Computed values

C12H22Co5O14 in P-1 | r2SCAN+rVV10 | shear modulus: 13.0 GPa | Young's modulus: 34.1 GPa | lateral contraction ratio ν: 0.31 | mass density: 2.44 g/cm3 | bulk modulus under hydrostatic loading: 8.0 GPa | universal anisotropy factor A_U: 47
Sr2HgNpO6 in C2/m | DFT (r2SCAN) | shortest Np–O distance: 2.01 angstrom | shortest Hg–O distance: 2.28 angstrom | shortest Sr–O distance: 2.48 angstrom